Simulation summary

MgPd4Ag4 (space group I4/mmm, no. 139)
functional: DFT-r2SCAN
density: 10.13 g/cm³
mean distance to the nearest neighbour: 2.796 Å
lattice constant a: 8.407 Å
lattice constant c: 4.091 Å
mean distance from the Ag site to its 12 nearest neighbours: 2.833 Å

Sr2Nb2O7 (space group C2/m)
functional: DFT-r2SCAN
density: 3.991 g/cm³
mean distance to the nearest neighbour: 1.964 Å
lattice constant a: 6.993 Å
lattice constant b: 10.27 Å
lattice constant c: 5.605 Å
β of the conventional cell: 102.2 °
observed: Sr2Nb2O7 (Cmc21): density = 5.206 g/cm³ (from XRD lattice parameters)

AlIn3Se4 (space group Cm, no. 8), P1 ordering, 0% unlike pairs
functional: HSE06+D3
density: 4.931 g/cm³
mean distance to the nearest neighbour: 2.543 Å
lattice constant a: 13.71 Å
lattice constant b: 7.917 Å
lattice constant c: 8.845 Å
β of the conventional cell: 105.3 °

Hf2AlO (space group P6_3/mmc, no. 194)
functional: DFT-r2SCAN
density: 10.81 g/cm³
mean distance to the nearest neighbour: 2.455 Å
lattice constant a: 3.070 Å
lattice constant c: 15.06 Å
mean distance from the Hf site to its 3 nearest neighbours: 2.309 Å

Ba2IrAl (space group R3m, no. 160)
functional: DFT-r2SCAN
density: 5.493 g/cm³
mean distance to the nearest neighbour: 2.954 Å
lattice constant a: 4.360 Å
lattice constant c: 27.20 Å
mean distance from the Ir site to its 3 nearest neighbours: 2.517 Å

WSb4 (space group C2/c, no. 15)
functional: DFT-r2SCAN
density: 8.262 g/cm³
mean distance to the nearest neighbour: 2.702 Å
lattice constant a: 6.466 Å
lattice constant b: 13.04 Å
lattice constant c: 6.810 Å
β of the conventional cell: 110.0 °

B5P2AsSb2 (space group R3m), R3m order with 12% unlike pairs
functional: DFT-HSE06
density: 4.996 g/cm³
mean distance to the nearest neighbour: 2.036 Å
lattice constant a: 3.440 Å
lattice constant c: 84.55 Å

Ag2InCl5 (space group Cmcm)
functional: DFT-PBEsol
density: 4.002 g/cm³
mean distance to the nearest neighbour: 2.522 Å
lattice constant a: 5.231 Å
lattice constant b: 12.89 Å
lattice constant c: 12.49 Å
mean distance from the Cl site to its first shell of neighbours: 2.609 Å

CAsF5N2OTe2 (space group P2_1/c, no. 14)
functional: HSE06+D3
density: 3.949 g/cm³
mean distance to the nearest neighbour: 1.673 Å
lattice constant a: 8.270 Å
lattice constant b: 10.90 Å
lattice constant c: 10.23 Å
β of the conventional cell: 118.6 °

YGa3 (space group Pm-3m, no. 221), -1% isotropic strain within the (001) plane
functional: DFT-r2SCAN
density: 6.576 g/cm³
mean distance to the nearest neighbour: 2.972 Å
shortest distance from Ga to its first shell of neighbours: 2.972 Å
longest distance from Ga to its first shell of neighbours: 2.993 Å
strain normal to the (001) plane: 0.396 %

CaCu2SiTe3S (space group Pc, no. 7)
functional: DFT-r2SCAN
density: 4.752 g/cm³
mean distance to the nearest neighbour: 2.396 Å
lattice constant a: 6.689 Å
lattice constant b: 6.991 Å
lattice constant c: 11.14 Å
β of the conventional cell: 125.1 °

KAsO3 (space group Immm, no. 71)
functional: DFT-r2SCAN
density: 2.982 g/cm³
mean distance to the nearest neighbour: 1.952 Å
lattice constant a: 5.895 Å
lattice constant b: 7.227 Å
lattice constant c: 8.470 Å
mean distance from the O site to its first shell of neighbours: 1.729 Å

Ti6MoCu (space group Cmmm)
functional: DFT-r2SCAN
density: 5.754 g/cm³
mean distance to the nearest neighbour: 2.701 Å

BaPt3Si (space group P4/nmm, no. 129)
functional: DFT-r2SCAN
density: 12.59 g/cm³
mean distance to the nearest neighbour: 2.527 Å
lattice constant a: 6.047 Å
lattice constant c: 5.415 Å
mean distance from the Pt site to its first shell of neighbours: 2.416 Å

Nb2WMoCo8 (space group P3m1, no. 156)
functional: DFT-r2SCAN
remark: doubtful: a missing or small moment may come from starting with too little spin, or none
density: 10.76 g/cm³
mean distance to the nearest neighbour: 2.446 Å
lattice constant a: 4.670 Å
lattice constant c: 7.659 Å
mean distance from the Nb site to its 16 nearest neighbours: 2.792 Å

W4Te3 (space group R-3m, no. 166)
functional: r2SCAN+D3(BJ)
density: 13.43 g/cm³
mean distance to the nearest neighbour: 2.695 Å
lattice constant a: 3.230 Å
lattice constant c: 91.81 Å
mean distance from the W site to its first shell of neighbours: 2.715 Å